Calculated properties

With HSE06, we obtain for Al2B3N4As (Imm2, orthorhombic) a calculated smallest valence-to-conduction band gap at the same k-point of 1.321 eV. Calculations on Zn4HgTe5 (I-4m2, tetragonal) (under 8 GPa pressure) with HSE06 yield a ΔV/V_0 of -12.12 %. With r2SCAN, we obtain for HgMgO2 (R-3m, rhombohedral) an enthalpy of formation of -1.70 eV/atom. With HSE06, we obtain for AlLu2Si2 (Immm, orthorhombic) an enthalpy of formation of -0.74 eV/atom.